| compound | case | functional | remark | VBM depth below vacuum [eV] |
|---|---|---|---|---|
| PbSe | sheet | PBE | - | 4.5 |
| Hf2SSe3 | sheet | PBE | - | 5.6 |
| HfZrTiSe6 | sheet | RPBE | - | 5.3 |
| PbPS3 | sheet, under an in-plane biaxial strain of +4% | HSE06 | - | 6.7 |
| Pb2Sn2I7Br | sheet | HSE06 | doubtful | 6.7 |
| SnHgSeTe | sheet, under an in-plane biaxial strain of +2.25% | r2SCAN | doubtful | 5.1 |
| SnCdSSe | sheet | HSE06 | doubtful | 4.4 |
| NiPtO4 | sheet, under an in-plane biaxial strain of +2% | PBE | - | 7.3 |
| Zr2Se3S | sheet | PBEsol | - | 5.7 |
| ZnSnBr6 | sheet, under an in-plane biaxial strain of +1% | HSE06 | - | 8.0 |
| Bi3SbSe6 | sheet | HSE06+D3(BJ) | doubtful | 6.1 |
| GaSe | sheet | PBE | - | 5.8 |
| GeSe | sheet, under an in-plane biaxial strain of -0.8% | HSE06@PBE | - | 4.2 |
| HgZnBr4 | sheet | LAK | - | 7.1 |
| Hf3S5Se | sheet | rev-vdW-DF2 | - | 6.5 |
| GeSb2Te4 | sheet, under an in-plane biaxial strain of +1.5% | PBE | doubtful | 5.2 |
| InI | sheet | revPBE | - | 5.0 |
| WMoS4 | sheet, uniaxial strain εxx = -1%, x ∥ shortest lattice vector | AM05 | - | 5.7 |
| CPH6F | sheet | HSEsol | doubtful | 7.6 |
| PbS | sheet | LAK | doubtful | 7.3 |
| Hf6S10TeSe | sheet, +1% biaxial strain in its plane | HSE06 | - | 6.3 |
| GaTe | sheet, under an in-plane biaxial strain of -2% | r2SCAN | - | 5.5 |
| PtTe2 | sheet, under an in-plane biaxial strain of +4% | HSE06@PBE | - | 5.0 |
| SnPt2Se6 | sheet, under an in-plane biaxial strain of +1% | PBEsol | - | 5.5 |